DFT results

Crystal & Symmetry & Case & Method & Result \\
\hline
Ni15Al4Ge & P4/mmm & - & DFT-PBEsol & total magnetic moment per atom 0.14 μB per atom \\
Hf2TiSe3Te3 & - & sheet, +1.5% biaxial strain in its plane & DFT-PBE & elastic strain energy 3.238 meV atom⁻¹; mean normal membrane stress (tension positive) 0.879 N/m \\
tetragonal Sr2H2ClBr & No. 99 & - & GW (G0W0 from LDA) & computed band-gap energy 5.98 eV \\
rhombohedral bismuth arsenide & No. 160 & on the lattice of BiSb & DFT (r2SCAN) & computed band-gap energy 0.17 eV \\